Calculated properties

1. Au₃Hf–Al₂O₃ interface: r2SCAN with HSE06 band edges (remark: a learned potential made the glass; doubtful) Schottky barrier Φ_p 4.01 eV
2. R3̄m Bi₂GeTe₄(0001) contacted by Cmcm FeAl₆(001): r2SCAN+rVV10 with HSE06 band edges (remark: this method failed a lab check: a barrier's change between two metals on one substrate) Schottky barrier Φ_p 0.616 eV
3. 4H-SiC/Al₀.₆Ta₀.₄O₁.₉ interface: r2SCAN with hybrid band edges (remark: a learned potential made the glass) hole barrier height 2.58 eV
4. 4H-SiC/Zn₀.₈Si₀.₂O₁.₂ interface: r2SCAN with hybrid band edges (remark: a learned potential made the glass) hole barrier height 2.20 eV